Computed values

We ran DD-PBE0 on HSE06 geometries on Se on Si's site next to a vacancy of Si in diamond cubic Si in Fd-3m (charge -1, spin 1/2, about Cs symmetry, nucleus: Si with 4 Si at 2.36 to 2.38 Å, 6.22 Å from the atom with the most spin, mean of 2 alike) (remark: sensitive to the k-mesh) and found that its net spin on the atom (in its Voronoi cell) is 0.015 electrons.